{"compound": "wurtzite AlN with Gd on 33.3% of the cation sites", "system": "stress-free, one quasi-random Al32Gd16N48 cell, single domain", "method": "LDA", "remark": "not checked against measurements", "piezoelectric tensor element e33 [C/m²]": 2.01, "piezoelectric tensor element e31 [C/m²]": -0.81, "piezoelectric tensor element e15 [C/m²]": -0.47, "piezoelectric stress constant e31,f of a clamped thin film [C/m²]": -1.89}
{"compound": "bare Ru(0001)", "system": "(cyclopentadienyl)tris(dimethylamido)hafnium adsorbed on a full inhibitor layer of methanethiol (bound by MeSH → CH3S* + ½ H2; 6.3 per nm²), less one molecule per cell,, 1.57 nm² cell", "method": "optB88-vdW//r²SCAN+rVV10", "remark": "not checked against measurements", "adsorption energy of the intact molecule, negative when bound [eV]": -0.88}
{"compound": "the (011) twin boundary in monoclinic HfO2", "method": "r2SCAN", "remark": "from thin grains and few k-points, so it can be tenths of an eV off; the two grains' band edges are offset, which narrows the gap; may depend on the cell's size", "highest occupied level relative to the bulk VBM [eV]": 0.05, "lowest unoccupied level relative to the bulk conduction band minimum [eV]": 0.21}
{"compound": "hydroxylated ZnO (wurtzite) (0001), 5.6 bridging OH/nm^2", "system": "reaction O-H* + Zr(NMe2)4 → O-Zr(NMe2)3* + HNMe2 (first ligand exchange), lateral cell area of 1.08 nm²", "method": "HSE06-D3(BJ)//r²SCAN+rVV10", "remark": "r2SCAN+rVV10 missed its lab check on barriers; other bonds change too; the polar slab has an unscreened field", "E_act, measured from the start of the reaction coordinate [eV]": 0.18, "apparent activation energy (TS relative to the separated reactants) [eV]": -2.79, "energy barrier of the reverse surface reaction, from adsorbed products [eV]": 0.71, "overall energy barrier including desorption (largest rise from any state to a later one) [eV]": 0.32}